The (100) surface plane of LaZnSbO [P4/nmm] (4.2-Å-thick slab) was studied in DFT-PBE, where its electron affinity equals 3.01 eV.
Within DFT (LDA), the (001) surface plane of beta-TaNO (5.1-Å-thick slab) is found to have an electron affinity of 5.32 eV.